With r²SCAN, we obtain for Bi₂PtRuZr₂ (space group #122) an εs of 27.
With HSE06, we obtain for CrMg₂N₄Sr (space group #31) an optical dielectric constant of 5.18, an optical refractive index of 2.28, a birefringence of 0.044, a sub-bandgap reflectance of 0.152 and an electronic dipole polarizability of 15.2 Å³ per formula unit.
Calculations on RhTi₂ (space group #139) with r²SCAN yield an average self-force constant of Ti of 177 N/m and an average self-force constant of Rh of 147 N/m.
Calculations on GaInS₃TeZn (space group #1) with r²SCAN+rVV10 and r²SCAN (remark: signs depend on the cell's orientation) yield a piezoelectric constant d31 of 2.2 pC/N, a piezoelectric constant d32 of -2.4 pC/N, a piezoelectric constant d33 of 0.3 pC/N, a piezoelectric constant d34 of 1.5 pC/N, a piezoelectric constant d35 of 3.1 pC/N and a piezoelectric constant d36 of -7.6 pC/N.
Calculations on Br₁₀CoY₆ (space group #2) with r²SCAN+rVV10 yield a magnetic moment per atom of 0.0 μB per atom.
With r²SCAN+SOC, we obtain for holes in Rb3PdF5 (space group P4/mbm) (remark: The holes are so heavy that they may hop rather than move in bands, which the calculation assumes) a Seebeck coefficient at 600 K and a carrier concentration of 1e+18 cm⁻³ of 840 μV K⁻¹, a Seebeck coefficient at 600 K and a carrier concentration of 1e+19 cm⁻³ of 642 μV K⁻¹, a Seebeck coefficient at 600 K and a carrier concentration of 1e+20 cm⁻³ of 444 μV K⁻¹ and a Seebeck coefficient at 600 K and a carrier concentration of 1e+21 cm⁻³ of 243 μV K⁻¹.
With r²SCAN, we obtain for BaCaCuO₃ (space group #12) a r.m.s. amplitude of vibration of copper parallel to the a axis at 298 K of 0.067 angstrom, a r.m.s. amplitude of vibration of copper parallel to the b axis at 298 K of 0.065 angstrom, an rms vibrational amplitude of copper in the c direction at 298 K of 0.083 angstrom, a r.m.s. amplitude of vibration of oxygen parallel to the a axis at 298 K of 0.080 angstrom, a r.m.s. amplitude of vibration of oxygen parallel to the b axis at 298 K of 0.084 angstrom and an rms vibrational amplitude of oxygen in the c direction at 298 K of 0.103 angstrom.
With r²SCAN+SOC, we obtain for hole carriers in C₁₄H₂₆CdN₂O₁₂ (space group #2) (remark: The holes are so heavy that they may hop rather than move in bands, which the calculation assumes) a Seebeck coefficient at 300 K and a carrier concentration of 1e+18 cm⁻³ of 783 μV K⁻¹, a Seebeck coefficient at 300 K and a carrier concentration of 1e+19 cm⁻³ of 584 μV K⁻¹, a Seebeck coefficient at 300 K and a carrier concentration of 1e+20 cm⁻³ of 386 μV K⁻¹ and a Seebeck coefficient at 300 K and a carrier concentration of 1e+21 cm⁻³ of 188 μV K⁻¹.